Simulation summary

r2SCAN run on MgNi2Ge (Cmcm) finished: mean Mg Bader volume = 5.5 Å3, mean Ni Bader volume = 16.3 Å3, mean Ge Bader volume = 16.1 Å3
r2SCAN run on SrAg2ZnAl (No. 44) finished: mean Sr Bader volume = 19.8 Å3, mean Ag Bader volume = 25.4 Å3, mean Zn Bader volume = 21.4 Å3, mean Al Bader volume = 17.7 Å3
r2SCAN run on CrPd14Te (No. 123) finished: mean Cr Bader volume = 10.9 Å3, mean Pd Bader volume = 15.4 Å3, mean Te Bader volume = 17.4 Å3
r2SCAN+U run on LaMn3Cr4O12 (No. 204) finished: mean La Bader volume = 15.9 Å3, mean Mn Bader volume = 8.8 Å3, mean Cr Bader volume = 7.4 Å3, mean O Bader volume = 10.9 Å3
r2SCAN run on PbMg(BO3)2 (No. 148) finished: mean Pb Bader volume = 13.3 Å3, mean Mg Bader volume = 4.7 Å3, mean B Bader volume = 1.5 Å3, mean O Bader volume = 13.4 Å3
r2SCAN run on Ni2CuZn4 (I4/mmm) finished: mean Ni Bader volume = 13.0 Å3, mean Cu Bader volume = 12.8 Å3, mean Zn Bader volume = 13.3 Å3
r2SCAN run on BaPd2Ga5 (Immm) finished: mean Ba Bader volume = 25.7 Å3, mean Pd Bader volume = 21.3 Å3, mean Ga Bader volume = 18.0 Å3
r2SCAN run on Ta2MnCo3 (No. 166) finished: mean Ta Bader volume = 14.4 Å3, mean Mn Bader volume = 11.1 Å3, mean Co Bader volume = 12.4 Å3
r2SCAN run on Fr2AgF4 (No. 64) finished: mean Fr Bader volume = 39.3 Å3, mean Ag Bader volume = 14.9 Å3, mean F Bader volume = 15.4 Å3
r2SCAN run on MnCoGe (No. 129) finished: mean Mn Bader volume = 12.3 Å3, mean Co Bader volume = 11.6 Å3, mean Ge Bader volume = 17.3 Å3
r2SCAN run on Zr2Ga3Al3 (No. 47) finished: mean Zr Bader volume = 15.6 Å3, mean Ga Bader volume = 19.6 Å3, mean Al Bader volume = 15.3 Å3
r2SCAN run on HfTa5C4 (No. 12) finished: mean Hf Bader volume = 10.3 Å3, mean Ta Bader volume = 14.9 Å3, mean C Bader volume = 11.6 Å3
r2SCAN run on barium iridate (BaIrO3) (No. 194) finished: mean Ba Bader volume = 23.3 Å3, mean Ir Bader volume = 11.8 Å3, mean O Bader volume = 12.7 Å3
r2SCAN run on AgGa5Se4S4 (No. 111) finished: mean Ag Bader volume = 23.7 Å3, mean Ga Bader volume = 13.6 Å3, mean Se Bader volume = 32.1 Å3, mean S Bader volume = 27.3 Å3
r2SCAN+rVV10 run on antimony(III) fluoride (SbF3) (No. 12) finished: mean Sb Bader volume = 18.6 Å3, mean F Bader volume = 14.5 Å3
r2SCAN run on CrCmS3 (No. 62) finished: mean Cr Bader volume = 9.6 Å3, ⟨V_Bader⟩(Cm) = 18.4 Å3, mean S Bader volume = 21.9 Å3
r2SCAN+rVV10 run on CaYIn2Te4 (No. 10) finished: mean Ca Bader volume = 14.9 Å3, mean Y Bader volume = 16.7 Å3, mean In Bader volume = 25.9 Å3, mean Te Bader volume = 43.4 Å3
r2SCAN run on Pd8Cu2Sb (No. 12) finished: mean Pd Bader volume = 15.5 Å3, mean Cu Bader volume = 11.4 Å3, mean Sb Bader volume = 16.2 Å3
r2SCAN+U run on Mg9Fe3Al8Si12O48 (No. 1) finished: mean Mg Bader volume = 5.0 Å3, mean Fe Bader volume = 9.6 Å3, mean Al Bader volume = 3.1 Å3, mean Si Bader volume = 2.8 Å3, mean O Bader volume = 13.0 Å3
r2SCAN run on Zr2Ni2Ga (No. 127) finished: mean Zr Bader volume = 13.9 Å3, mean Ni Bader volume = 16.5 Å3, mean Ga Bader volume = 19.3 Å3
r2SCAN run on CaPdIO6 (No. 163) finished: mean Ca Bader volume = 12.4 Å3, mean Pd Bader volume = 12.8 Å3, mean I Bader volume = 8.6 Å3, mean O Bader volume = 14.2 Å3
r2SCAN+rVV10 run on C15H13Cl3N3NdO (P-1) finished: mean N Bader volume = 13.6 Å3, mean H Bader volume = 5.5 Å3, mean Nd Bader volume = 17.3 Å3, mean C Bader volume = 10.2 Å3, mean O Bader volume = 16.5 Å3, mean Cl Bader volume = 32.8 Å3
r2SCAN run on Y3In11 (No. 71) finished: mean Y Bader volume = 19.5 Å3, mean In Bader volume = 27.6 Å3
r2SCAN+U run on TiVO4 (No. 65) finished: mean Ti Bader volume = 6.8 Å3, mean V Bader volume = 6.8 Å3, mean O Bader volume = 11.8 Å3
r2SCAN run on YAuSi (No. 194) finished: mean Y Bader volume = 15.4 Å3, mean Au Bader volume = 27.1 Å3, mean Si Bader volume = 19.6 Å3
r2SCAN+rVV10 run on C16H13BrFN3O2S (P-1) finished: mean F Bader volume = 15.9 Å3
r2SCAN run on Ti2CoIr2AgAl2 (P-4m2) finished: mean Ti Bader volume = 9.2 Å3, mean Co Bader volume = 14.5 Å3, mean Ir Bader volume = 26.0 Å3, mean Ag Bader volume = 17.6 Å3, mean Al Bader volume = 6.2 Å3
r2SCAN run on ZrTa2Ru2 (Cmcm) finished: mean Zr Bader volume = 13.0 Å3, mean Ta Bader volume = 15.8 Å3, mean Ru Bader volume = 19.7 Å3
r2SCAN run on LiCaHg (No. 63) finished: mean Li Bader volume = 4.1 Å3, mean Ca Bader volume = 16.9 Å3, mean Hg Bader volume = 53.0 Å3
r2SCAN run on ScFe2GaC (Cmcm) finished: mean Sc Bader volume = 10.4 Å3, mean Fe Bader volume = 12.8 Å3, mean Ga Bader volume = 15.9 Å3, mean C Bader volume = 13.7 Å3
r2SCAN run on Cu2SeS (No. 115) finished: mean Cu Bader volume = 13.3 Å3, mean Se Bader volume = 25.5 Å3, mean S Bader volume = 22.4 Å3
r2SCAN+U run on CaCu3Mn3RuO12 (R-3) finished: mean Ca Bader volume = 10.6 Å3, mean Cu Bader volume = 9.3 Å3, mean Mn Bader volume = 6.8 Å3, mean Ru Bader volume = 9.7 Å3, mean O Bader volume = 10.5 Å3